{"compound": "W3VCN", "space_group": "Imm2", "system": "-1.5% biaxial strain in the (010) plane", "method": "GGA-PBEsol", "atomic volume [Å3/atom]": 11.3}